compound	space group	system	method	remark	calculated energy gap [eV]	experiment
Si15C12N4	I-43m	-	hybrid DFT (HSE06)	-	2.83	-
1T-NbS2	-	-	rev-vdW-DF2	-	0.00	NbS2 (2H, P63/mmc): band gap = 0 eV (a metal, no gap)
Ir2Te5	P-1	-	DFT (r2SCAN)	-	0.00	-
Bi2SF4	R-3m	-	HSE06+D3	-	3.25	-
orthorhombic Ru2Si	Pnma	-	DFT (r2SCAN)	-	0.00	-
W2ReC3	P-62c	-	DFT (PBEsol)	-	0.00	-
Rb5AlO4	Pnma	-	hybrid DFT (HSE06)	-	2.83	-
hexagonal SnSm3LiS7	P6_3	-	hybrid DFT (HSE06)	4f levels left out	3.04	-
tetragonal HfAlGaZnN4	I-4	-	hybrid DFT (HSE06)	-	3.83	-
rhombohedral AlBeLiO3	R3m	-	hybrid DFT (HSE06)	-	8.81	-
wurtz-stannite MgCu2SiSe4	-	-	hybrid DFT (HSE06)	-	2.11	-
cubic TlPtHfLi	F-43m	-	r²SCAN+rVV10	-	1.10	-
Ge11S14	Amm2	-	r²SCAN+D4	-	1.08	-
monoclinic SnZrO4	P2/c	-	DD-r²SCANH with spin-orbit coupling	-	6.23	-
monoclinic VTi2Ni4Cu7O14	C2/m	-	DFT (r2SCAN)	-	0.07	-
cubic WInScBaO6	F-43m	-	hybrid DFT (HSE06)	-	1.33	-
Li2MgNb4Ru4Ge4	P-42m	-	hybrid DFT (HSE06)	-	0.94	-
orthorhombic In4TeSe2	Pnnm	-	hybrid DFT (HSE06)	-	0.07	-
orthorhombic CdRb2Ge	Cmcm	start: HSE06	GW (G0W0 from HSE06)	-	0.81	-
tetragonal CdHgSi2As4	I-4	-	HSEsol	-	1.08	-
tetragonal NiCs2Se16	P-4b2	-	r²SCAN+rVV10	-	0.73	-
tetragonal CdTm2O2Cl4	P-4m2	-	hybrid DFT (HSE06)	4f levels left out	4.51	-
KAg2SbS4	I-42m	-	hybrid DFT (HSE06)	-	1.41	-
paraelectric NbLiO3	R-3c	-	hybrid DFT (HSE06)	-	3.98	NbLiO3 (R3c): band gap = 4.0 eV (approximate value)
trigonal MoW2S6	P3m1	-	r²SCAN+rVV10	-	0.92	-
orthorhombic In2Y4O9	Cmc2_1	-	hybrid DFT (HSE06)	-	3.99	-
BeCd2ZnAs8	P1	-	hybrid DFT (HSE06)	-	1.40	-
monoclinic Al3YO6	C2/m	-	hybrid DFT (HSE06)	-	6.73	-
triclinic TiZnO3	P1	-	r²SCANh	-	3.87	TiZnO3 (R-3): band gap = 3.1 eV
orthorhombic Ta2BaSi4O14	Cmm2	-	hybrid DFT (HSE06)	-	5.65	-
tetragonal NiLaO2	P4/mmm	-	r²SCAN+U	-	0.00	-
orthorhombic Pt3ZnO6	Cmmm	-	hybrid DFT (HSE06)	-	1.23	-